DFT results

We ran B2GP-PLYP-D3(BJ)//ωB97X-D3(BJ) on the gas-phase dissociative ionization e⁻ + BCl2(SMe) → BCl(SMe)⁺ + Cl + 2 e⁻ (remark: not checked against measurements) and found that its 0 K thermochemical threshold energy is 11.81 eV.